First-principles data

1. Ga5P3As2 (I-4m2): PBE lattice parameter a 3.961 Å, lattice parameter c 27.96 Å, ρ 4.477 g/cm^3, avg. NN distance rNN 2.412 Å, smallest interatomic separation 2.399 Å
2. Fe3Co2NiSn6 (Cmmm): PBE DOS near EF (about ±0.4 eV) 0.726 states/eV per atom, spin polarisation in the vicinity of the Fermi level -9.58 %, max. atomic spin moment ms 2.192 μ_B, ΔH_mix relative to FeCoSn2 (P6/mmm) and FeNiSn2 (P6/mmm) -2.682 meV/atom
3. YLuO3 (No. 156): HSE06@PBE computed band gap 6.18 eV
4. IrNiAs (No. 129), neutral As antisite on the Ir site, relative to the pure elements, supercell of 24 atoms: MACE-MPA-0 (machine-learned potential) formation enthalpy 0.67 eV